DFT results

| Formula | Method | Remark | σ[ε(0/-2)] across void-adjacent sites [eV] | σ[ε(0/-1)] across void-adjacent sites [eV] | σ[ε(-1/-2)] across void-adjacent sites [eV] |
|---|---|---|---|---|---|
| interstitially incorporated O2 molecule in underdense amorphous InGaZnO4 (density 5.53 g cm⁻³) | hybrid DFT (HSE06) | a learned potential made the glass; not checked against measurements, and a related check on crystals missed | 0.27 | 0.40 | 0.26 |